Computed values

We ran HISS on MnSn₂Y₆(10-10) surface (space group P-62m) (7.0 Å slab) (remark: doubtful: it includes the strain energy of another functional's geometry) and found that its specific surface energy is 1.12 J m⁻². When the (10-10) surface of Sc3MnAl3Si2 (space group P-62m) (17.1 Å film) is calculated with HSE06 (remark: not the ground state; doubtful: it includes the strain energy of another functional's geometry), the specific surface energy is 1.51 J m⁻². When OSc₃Sn(100) surface (space group P4/mbm) (6.2 Å slab) is calculated with optB88-vdW (remark: doubtful: it includes the strain energy of another functional's geometry), the specific surface energy is 1.47 J m⁻². We ran PBEsol on SnTe₈Ti₄(001) surface (space group F-43m) (5.6 Å slab) and found that its specific surface energy is 0.30 J m⁻². We ran vdW-DF-cx on the (100) surface of Ba2MnO4 (space group I4/mmm) (9.8 Å film) (remark: not the ground state; doubtful: it includes the strain energy of another functional's geometry) and found that its specific surface energy is 1.23 J m⁻². We ran r²SCAN+rVV10 on Ga₃RhSc₂(10-10) surface (space group P6₃/mmc) (9.1 Å slab) and found that its specific surface energy is 1.52 J m⁻². We ran PBEsol on Br₆K₂Os(110) surface (space group C2/m) (17.6 Å slab) and found that its specific surface energy is 0.07 J m⁻². We ran r²SCAN+SOC on Ir₂MgSc₃(110) surface (space group P4/mmm) (8.8 Å slab) (remark: doubtful: it includes the strain energy of another functional's geometry) and found that its specific surface energy is 1.47 J m⁻². When GaPd₈Te₂(100) surface (space group P-1) (8.1 Å slab) is calculated with r²SCAN+SOC (remark: doubtful: it includes the strain energy of another functional's geometry), the specific surface energy is 1.02 J m⁻². We ran HSE12s on Al₃Nb₂Ru₆Ti(001) surface (space group Immm) (6.5 Å slab) (remark: doubtful: it includes the strain energy of another functional's geometry) and found that its specific surface energy is 3.03 J m⁻². We ran BLYP on PbSe(11-20) surface (space group P6₃/mmc) (4.2 Å slab) (remark: doubtful: it includes the strain energy of another functional's geometry) and found that its specific surface energy is 0.08 J m⁻². We ran r²SCAN on C₂MoN₂Zr₃(010) surface (space group Cm) (8.0 Å slab) and found that its specific surface energy is 2.74 J m⁻². When Cd₂Se₃Zn(10-10) surface (space group P31m) (18.8 Å slab) is calculated with r²SCAN, the specific surface energy is 0.31 J m⁻². When Na₂O₄PTl(100) surface (space group I-42m) (5.6 Å slab) is calculated with r²SCAN+D3(BJ), the specific surface energy is 0.57 J m⁻². We ran BEEF-vdW on CHfSbZr(11-20) surface (space group P-3m1) (8.5 Å slab) (remark: doubtful: it includes the strain energy of another functional's geometry) and found that its specific surface energy is 1.73 J m⁻². When the (10-10) surface of Sc3Pd2Ni (space group P-3m1) (7.9 Å film) is calculated with r²SCAN, the specific surface energy is 1.50 J m⁻².